Calculated properties

Compound	Space group	Case	Method	Remark	Surface energy [J/m2]
rhombohedral Cd4ZnO5(11-20)	R3m	7.0 Å thick	r2SCAN	-	0.83
monoclinic Ag2HgSiSe3Te(0 1 0)	Cm	16.7 Å thick	vdW-DF2	doubtful: it includes the strain energy of another functional's geometry	0.25
orthorhombic CsRbTe3(1 1 0)	Cmc21	20.5 Å thick	r2SCAN	-	0.16
tetragonal FrNaH2(1 0 0)	P4/nmm	4.5 Å thick	r2SCAN	-	0.22